{"formula": "amorphous Si3N4 surface with 4.3 NH2 nm⁻² and 4.3 NH nm⁻²", "case": "HfCl4 adsorbed on a full inhibitor layer of benzenethiol (bound by PhSH + NH2* → C6H5S* + NH3; 3.4 per nm²), 1.16 nm² cell", "xc": "transition-state theory on ωB97M-V//r2SCAN+rVV10", "remark": "not checked against measurements; one patch of a glass that a learned potential made; the slab has a lower form; with estimated vibrations", "log10 of the rate constant of molecular desorption in s⁻¹ (150 °C)": 11.2, "log10 of the rate constant of molecular desorption in s⁻¹ (250 °C)": 12.3, "log10 of the rate constant of molecular desorption in s⁻¹ (350 °C)": 12.9}
{"formula": "amorphous SiO2 with 4.1 OH per nm²", "case": "Si2Cl6 adsorbed on a full inhibitor layer of (dimethylamino)trimethylsilane (bound by SiMe3(NMe2) + H* → SiC3H9* + C2H7N; 2.8 per nm²), less one molecule per cell,, 1.45 nm² cell", "xc": "transition-state theory on r2SCAN+rVV10", "remark": "not checked against measurements; one patch of a glass that a learned potential made; the slab has a lower form; with estimated vibrations", "log10 of the rate constant of molecular desorption in s⁻¹ (250 °C)": 12.8}
{"formula": "Cu(111) (clean surface)", "case": "(diisopropylamino)silane adsorbed on a full inhibitor layer of aniline (bound by aniline → C6H6N* + ½ H2; 5.4 per nm²), 1.48 nm² cell", "xc": "transition-state theory on optB88-vdW//r2SCAN+rVV10", "remark": "not checked against measurements; with estimated vibrations", "log10 of the rate constant of molecular desorption in s⁻¹ (150 °C)": 12.0}
{"formula": "bare TiN(100)", "case": "bis(ethylcyclopentadienyl)ruthenium adsorbed on a full inhibitor layer of acetylacetone (enol) (bound by Hacac → C5H7O2* + ½ H2; 3.4 per nm²), 1.78 nm² cell", "xc": "transition-state theory on r2SCAN+rVV10", "remark": "not checked against measurements; its electronic state is in doubt; with estimated vibrations", "log10 of the rate constant of molecular desorption in s⁻¹ (150 °C)": 12.2}
{"formula": "Ru(0001) (clean surface)", "case": "tetrakis(dimethylamido)hafnium adsorbed on a full inhibitor layer of acetic acid (bound by AcOH → C2H3O2* + ½ H2; 7.6 per nm²), 1.57 nm² cell", "xc": "transition-state theory on optB88-vdW//r2SCAN+rVV10", "remark": "not checked against measurements; with estimated vibrations", "log10 of the rate constant of molecular desorption in s⁻¹ (150 °C)": 11.1, "log10 of the rate constant of molecular desorption in s⁻¹ (250 °C)": 12.7}